transition-state theory on r2SCAN+rVV10 predicts that the reaction Hf(NMe2)4 → Hf(NMe2)3* + NMe2* (Hf(NMe2)4 = tetrakis(dimethylamido)hafnium) at a full inhibitor layer of butanethiol (bound by BuSH → C4H9S* + ½ H2; 5.6 per nm²), less one molecule per cell, on clean (110) surface of copper (1.08 nm² cell, gas at 10 Pa) (remark: not checked against measurements; a surface atom is drawn up, over an unknown barrier; from a constrained structure, not a true saddle; the final products' energy is unknown; the inhibitors move aside, over an unknown barrier; with estimated vibrations) has a log10 of the net rate per site in s⁻¹, ignoring competing reactions (150 °C) of -39.7, a log10 of the net rate per site in s⁻¹, ignoring competing reactions (250 °C) of -33.2 and a log10 of the net rate per site in s⁻¹, ignoring competing reactions (350 °C) of -28.7. HSE06-D3(BJ)//r2SCAN+rVV10 predicts that tetrakis(dimethylamido)hafnium adsorbed on a full inhibitor layer of trimethoxy(phenyl)silane (bound by SiPh(OMe)3 + H* → SiC8H11O2* + CH4O; 2.5 per nm²), less one molecule per cell, on a-HfO2 (6.7 OH/nm²) (1.19 nm² cell) (remark: not checked against measurements; one patch of a glass that a learned potential made; the reference layer relaxed to a lower form) has a molecular adsorption energy (negative if bound) of -1.05 eV. one-shot HSE06 on r2SCAN+rVV10 orbitals and geometries gives a free-standing (111) slab of monoclinic (P21/c) ZrO2 with 5 cation layers (with 2 H2O taken up on each face per 49 Å² cell) (remark: not checked against measurements; sensitive to the arrangement of H) a change in ionisation energy from the bare film (from the bulk band edge, mean of both faces) of -0.34 eV. transition-state theory on rev-vdW-DF2//r2SCAN+rVV10 gives 2,2,6,6-tetramethyl-3,5-heptanedione (enol) adsorbed on clean (110) surface of molybdenum (1.54 nm² cell) (remark: this method missed its lab check on desorption) a Arrhenius activation energy of molecular desorption (250 °C) of 2.73 eV, a log10 of the rate constant of molecular desorption in s⁻¹ (150 °C) of -12.7, a log10 of the rate constant of molecular desorption in s⁻¹ (250 °C) of -6.4, a log10 of the rate constant of molecular desorption in s⁻¹ (350 °C) of -2.3 and a log10 of the rate constant of molecular desorption in s⁻¹ (450 °C) of 0.7.